{"compound": "monoclinic Sc5SiSe4S", "space_group": "C2/m, #12", "method": "DFT-PBEsol", "electronic DOS in a window of about ±0.4 eV centered on the Fermi energy [states/eV per atom]": 0.234}
{"compound": "monoclinic ordered BaSn0.75Ge2.25", "space_group": "Cm, #8", "system": "-1.6% uniaxial strain along [001]", "method": "DFT-r2SCAN", "electronic DOS in a window of about ±0.4 eV centered on the Fermi energy [states/eV per atom]": 0.386, "elastic strain energy [meV/atom]": 1.362, "applied uniaxial stress (σ > 0 for tension) [GPa]": -1.063}
{"compound": "monoclinic ordered La4SbTe2Se0.5S0.5", "space_group": "C2/m, #12", "method": "DFT-HSE06", "electronic DOS in a window of about ±0.4 eV centered on the Fermi energy [states/eV per atom]": 0.398}
{"compound": "tetragonal Rh3Ni3Ru2Al8", "space_group": "P4mm, #99", "method": "MN15-L", "electronic DOS in a window of about ±0.4 eV centered on the Fermi energy [states/eV per atom]": 0.285}